DFT results

1. LiPSr (space group P63/mmc): HSE06 E_f -1.08 eV/atom
2. PdCuZn (space group I4mm): AM05 E_f -0.29 eV/atom
3. ordered Cd0.25Zn0.75Se0.75Te0.25 (space group Cm): LDA (remark: doubtful: it includes the strain energy of another functional's geometry) E_f -0.51 eV/atom
4. Sr2MgCrO6 (space group I4/m): WC (remark: doubtful: it includes the strain energy of another functional's geometry) E_f -2.48 eV/atom
5. Al6PAs3Sb2 (space group P3m1): PBEsol E_f -0.30 eV/atom
6. CoW (space group Pmma): BLYP (remark: doubtful: it includes the strain energy of another functional's geometry) E_f 0.13 eV/atom
7. Ge2O6Ti (space group P-31m): SevenNet-0 (machine-learned potential) E_f -2.07 eV/atom
8. sodium bismuth fluoride (space group P4/mmm): LDA E_f -2.86 eV/atom
9. Ga5P3As2 (space group I-4m2): PBEsol+D3(BJ) (remark: doubtful: it includes the strain energy of another functional's geometry) E_f -0.32 eV/atom
10. ordered Mg1.5Zn0.5OS (space group C2): r2SCAN+rVV10 E_f -1.98 eV/atom
11. Pt2Se5TaTe (space group Cm): LDA (remark: doubtful: it includes the strain energy of another functional's geometry) E_f -0.43 eV/atom
12. SbTiZr (space group P4/nmm): r2SCAN E_f -0.74 eV/atom
13. Ta4CuAgAl6 (space group C2/m): LDA (remark: doubtful: it includes the strain energy of another functional's geometry) E_f -0.18 eV/atom
14. AuCs2I (space group R-3m): HSE06 E_f -1.00 eV/atom
15. FHfN (space group R-3m): PET-MAD-S 1.6 (machine-learned potential) E_f -2.81 eV/atom
16. ordered Zn0.25Cd0.75Te0.75Se0.25 (space group R3m): r2SCAN E_f -0.60 eV/atom
17. Bi2Cs2K2Zn (space group R-3m): HSE06 E_f -0.43 eV/atom
18. defect chalcopyrite zinc gallium selenide: r2SCAN+D3(BJ) E_f -0.76 eV/atom
19. AuCuHfZn (space group F-43m): HSE06 E_f -0.33 eV/atom
20. Rb2AuBr (space group R-3m): PBEsol E_f -0.95 eV/atom
21. GeSi4Sn (space group I-4m2): PBEsol E_f 0.08 eV/atom
22. Zn2AuCu (space group P4/mmm): MACE-MPA-0 (machine-learned potential) E_f -0.15 eV/atom
23. gallium(III) telluride (space group I41md): HSE06 (remark: doubtful: it includes the strain energy of another functional's geometry) E_f -0.42 eV/atom; vs experimental value: Ga2Te3 (α, F-43m): formation enthalpy -239 kJ/mol, or -0.495 eV/atom
24. ordered Sc0.5In0.25Ga0.25N (space group P4mm): BEEF-vdW E_f -0.79 eV/atom